crystal; theory; E_rel (start = 0) [eV]
Si: the Si(001) surface with 1 As, 2 B and 2 H added, structure 3eef50; PBEsol; -4.24